Simulation summary

Task: estimate the DFT-r2SCAN result for Cd4MgZnS6 (space group P1).
Answer: hole mass (harmonic mean over directions) 0.426 m_e and energy of mixing from Cd2MgS3 and Cd2ZnS3 in the Cc structure 1.698 meV/atom

Task: estimate the TASK result for Cu3ScAl2SiSe8 (space group P-4) (remark: doubtful).
Answer: hole mass (harmonic mean over directions) 1.437 m_e

Q: What does DFT-r2SCAN give for Ra2GeO4(001) (space group I4/mmm) (6.7 Å thick film)?
A: The electron affinity is 0.7 eV.

Q: What does TASK give for S substituting for O in BaCuO6I (space group P312) (16.7% S)?
A: The net spin moment of the cell is 2 μB and the largest spin moment on one atom is 0.844 μB.

Q: What does DFT (LDA) give for a 2D form of VSn2PtS8 (space group Cm) (layer count 1) (remark: doubtful)?
A: The ionization energy is 5.8 eV.

Task: estimate the DFT-PBEsol result for PrMnSi(100) (space group P4/nmm) (3.9 Å thick film).
Answer: density of states within about 0.2 eV of the Fermi level 3.234 states/eV per atom, spin polarisation near the Fermi level 57.59 % and largest spin moment on one atom 2.501 μB

Q: What does DFT-HSE06 give for orthorhombic CaNbO3?
A: The calculated band gap is 0.0 eV.

Task: estimate the optB86b-vdW result for NiAg2Cu2Al5 (space group Cm) (remark: doubtful: it includes the strain energy of another functional's geometry).
Answer: formation energy -0.2 eV per atom

Task: estimate the r2SCAN+D3(BJ)-ATM result for the W_Mo defect in scheelite-type calcium molybdate (space group I41/a) (1 out of 8).
Answer: substitution energy -0.7 eV

Q: What does DFT-HSE06 give for BaZnInGa2(100) (space group Imm2) (11.3 Å thick film) (remark: doubtful)?
A: The density of states within about 0.2 eV of the Fermi level is 0.363 states/eV per atom.

Q: What does HSE12s give for the (110) surface of VAgAl2 (space group P4/mmm) (9.7 Å film)?
A: The density of states within about 0.2 eV of the Fermi level is 0.310 states/eV per atom.

Task: estimate the DFT-PBEsol result for the Va_Si^{0} defect (next to 2 Hf, 6 Si and 4 Ti) in HfTi3Ni3Si5 (space group Pm) (24-atom simulation cell).
Answer: density of states within about 0.4 eV of the Fermi level 0.726 states/eV per atom

Task: estimate the DFT-HSE06 result for Nb4Co4Ga2SbAs (space group I-4).
Answer: energy of mixing from Nb2Co2GaSb and Nb2Co2GaAs in the I-42d structure 9.648 meV/atom

Q: What does BEEF-vdW give for Pd4Cu(110) (space group I4/mmm) (3.9 Å thick film) (remark: doubtful: it includes the strain energy of another functional's geometry)?
A: The surface energy is 1.5 J/m².

Task: estimate the DFT-HSE06 result for the Ni_Fe defect in L12 FePd3 (Ni doping level: 12.5%).
Answer: density of states within about 0.4 eV of the Fermi level 0.453 states/eV per atom, spin polarisation near the Fermi level -39.39 %, net spin moment of the cell 34.69 μB and largest spin moment on one atom 3.839 μB

Q: What does DFT-PBEsol give for Ba5SnS6(010) (space group C2/m) (13.3 Å thick film)?
A: The surface energy is 0.6 J/m².